Simulation summary

We ran PET-OMat-S (machine-learned potential) on A7 Sb (-2.4% biaxial strain in the (0001) plane) and found that its strain energy per atom is 8.742 meV atom⁻¹ and its mean in-plane stress σ∥ (positive = tensile) is -1.916 GPa.
When GeSi2O6 [C222] (-0.8% biaxial strain in the (010) plane) is calculated with PET-OMAD-S (machine-learned potential), the strain energy per atom is 1.074 meV atom⁻¹ and the mean in-plane stress σ∥ (positive = tensile) is -1.426 GPa.
We ran GGA-PBEsol on LiAlSn2O6 [R3] (+1.2% biaxial strain in the (0001) plane) and found that its strain energy per atom is 2.981 meV atom⁻¹ and its mean in-plane stress σ∥ (positive = tensile) is 4.065 GPa.
We ran GGA-PBEsol on WMoO6 [Amm2] (+1.2% shear strain between [100] and [010]) and found that its strain energy per atom is 0.385 meV atom⁻¹ and its shear stress τ is 0.740 GPa.
We ran GGA-PBE on YAgO2 [P63/mmc] (+3.6% biaxial strain in the (0001) plane) and found that its strain energy per atom is 22.22 meV atom⁻¹ and its mean in-plane stress σ∥ (positive = tensile) is 5.768 GPa.
When 2H-ZnS (-0.5% biaxial strain in the (0001) plane) is calculated with GGA-PBE, the strain energy per atom is 0.563 meV atom⁻¹ and the mean in-plane stress σ∥ (positive = tensile) is -0.726 GPa.
When W4SeS7 [Cm] (-3.6% biaxial strain in the (100) plane, other dimensions held) is calculated with PET-OMat-S+D3(BJ) (machine-learned potential), the strain energy per atom is 42.92 meV atom⁻¹ and the mean in-plane stress σ∥ (positive = tensile) is -11.59 GPa.
When K10N3I [P-6m2] (+1.2% uniaxial strain along [0001]) is calculated with CHGNet 0.3.0+D3(BJ) (machine-learned potential), the strain energy per atom is 0.284 meV atom⁻¹ and the applied uniaxial stress (σ > 0 for tension) is 0.256 GPa.
We ran PET-OMAD-S (machine-learned potential) on SnGe [Imm2] (+3.6% uniaxial strain along [010], other dimensions held) and found that its strain energy per atom is 9.116 meV atom⁻¹ and its applied uniaxial stress (σ > 0 for tension) is 2.717 GPa.
We ran MACE-MPA-0+D3(BJ) (machine-learned potential) on HfSn3S8 [C2/m] (+1.5% biaxial strain in the (100) plane) and found that its strain energy per atom is 5.106 meV atom⁻¹ and its mean in-plane stress σ∥ (positive = tensile) is 2.398 GPa.
When In2PAs [P-4m2] (+3% uniaxial strain along [001]) is calculated with GGA-PBEsol, the strain energy per atom is 3.850 meV atom⁻¹ and the applied uniaxial stress (σ > 0 for tension) is 1.600 GPa.
When SnGeSe2 [R-3m] (-1.5% biaxial strain in the (11-20) plane) is calculated with PET-OMat-S (machine-learned potential), the strain energy per atom is 3.229 meV atom⁻¹ and the mean in-plane stress σ∥ (positive = tensile) is -1.403 GPa.
When Ca2SrP2O8 [R-3m] (+3.6% uniaxial strain along [0001], other dimensions held) is calculated with PBEsol+D3(BJ), the strain energy per atom is 10.53 meV atom⁻¹ and the applied uniaxial stress (σ > 0 for tension) is 7.692 GPa.
When NiFe [Pmmn] (+2% biaxial strain in the (001) plane) is calculated with GGA-PBEsol (remark: doubtful), the strain energy per atom is 9.495 meV atom⁻¹.
When CuAu-ordered Ga2AsP [P-4m2] (-3% biaxial strain in the (001) plane) is calculated with GFN1-xTB (tight binding), the strain energy per atom is 13.93 meV atom⁻¹ and the mean in-plane stress σ∥ (positive = tensile) is -3.291 GPa.
When TiV2NbO8 [Pmmm] (+1.6% uniaxial strain along [100]) is calculated with SevenNet-l3i5 (machine-learned potential), the strain energy per atom is 2.132 meV atom⁻¹ and the applied uniaxial stress (σ > 0 for tension) is 3.900 GPa.
When a nanosheet of Hf3SnSe2S6 (+0.75% biaxial strain in its plane) is calculated with MACE-MPA-0+D3(BJ) (machine-learned potential), the strain energy per atom is 1.210 meV atom⁻¹ and the mean normal membrane stress (tension positive) is 0.632 N/m.
We ran GFN1-xTB (tight binding) on SnGeSi4 [Imm2] (-0.75% biaxial strain in the (001) plane) and found that its strain energy per atom is 0.893 meV atom⁻¹ and its mean in-plane stress σ∥ (positive = tensile) is -0.804 GPa.
We ran GFN1-xTB (tight binding) on ZrSe3 [P21/m] (+2% uniaxial strain along [010]) and found that its strain energy per atom is 2.443 meV atom⁻¹ and its applied uniaxial stress (σ > 0 for tension) is 1.791 GPa.
When NiW [Pmm2] (-1.5% biaxial strain in the (001) plane) is calculated with PET-OMat-S (machine-learned potential), the strain energy per atom is 6.426 meV atom⁻¹ and the mean in-plane stress σ∥ (positive = tensile) is -5.117 GPa.
We ran PET-OMat-S (machine-learned potential) on TiSiC2 [P3m1] (+2% biaxial strain in the (0001) plane, other dimensions held) and found that its strain energy per atom is 11.88 meV atom⁻¹ and its mean in-plane stress σ∥ (positive = tensile) is 7.646 GPa.
When Rb2CuCl4 [Cmce] (+2% biaxial strain in the (001) plane) is calculated with SevenNet-0 (machine-learned potential), the strain energy per atom is 2.067 meV atom⁻¹ and the mean in-plane stress σ∥ (positive = tensile) is 0.539 GPa.
When SrCdZnAs2 [P3m1] (+2% biaxial strain in the (0001) plane) is calculated with GGA-PBEsol, the strain energy per atom is 6.388 meV atom⁻¹ and the mean in-plane stress σ∥ (positive = tensile) is 2.046 GPa.
We ran GGA-PBE on CuAu-I-type Ga2SbAs (+0.5% biaxial strain in the (001) plane) and found that its strain energy per atom is 0.291 meV atom⁻¹ and its mean in-plane stress σ∥ (positive = tensile) is 0.436 GPa.
We ran rigid-ion Morse (force field) on Sr2TiSnO6 [Fm-3m] (+2% biaxial strain in the (001) plane, other dimensions held) and found that its strain energy per atom is 11.09 meV atom⁻¹ and its mean in-plane stress σ∥ (positive = tensile) is 6.591 GPa.
When TaNbP2 [Imm2] (-3% biaxial strain in the (010) plane) is calculated with PET-MAD-S 1.6 (machine-learned potential), the strain energy per atom is 29.04 meV atom⁻¹ and the mean in-plane stress σ∥ (positive = tensile) is -10.21 GPa.
When zinc-blende CdTe [F-43m] (-1% biaxial strain in the (001) plane) is calculated with Stillinger-Weber (force field), the strain energy per atom is 1.357 meV atom⁻¹ and the mean in-plane stress σ∥ (positive = tensile) is -0.645 GPa.
When TiMo3Al2C2 [P3m1] (+1% uniaxial strain along [0001]) is calculated with MACE-MPA-0 (machine-learned potential), the strain energy per atom is 1.062 meV atom⁻¹ and the applied uniaxial stress (σ > 0 for tension) is 2.584 GPa.
When WMoS3Se [P3m1] (+1.5% biaxial strain in the (0001) plane) is calculated with MACE-MPA-0+D3(BJ) (machine-learned potential), the strain energy per atom is 7.292 meV atom⁻¹ and the mean in-plane stress σ∥ (positive = tensile) is 4.112 GPa.
We ran r²SCAN on Y3ScIn2N6 [Pmmm] (+1% biaxial strain in the (001) plane) and found that its strain energy per atom is 2.784 meV atom⁻¹ and its mean in-plane stress σ∥ (positive = tensile) is 3.615 GPa.
When BaFe2S3 [Cmcm] (+3% shear strain between [100] and [001]) is calculated with CHGNet 0.3.0 (machine-learned potential), the strain energy per atom is 0.690 meV atom⁻¹ and the shear stress τ is 0.356 GPa.
We ran GGA-PBEsol on Ge2SnSe2Te [Imm2] (+4.5% shear strain between [001] and [100]) and found that its strain energy per atom is 7.947 meV atom⁻¹ and its shear stress τ is 2.388 GPa.